PbCdTe2 (Fd-3m) by MS2 (remark: doubtful: it includes the strain energy of another functional's geometry) → formation energy per atom -0.32 eV atom⁻¹
InGaAlN3 (P3m1) by PBE (remark: doubtful: it includes the strain energy of another functional's geometry) → formation energy per atom -0.45 eV atom⁻¹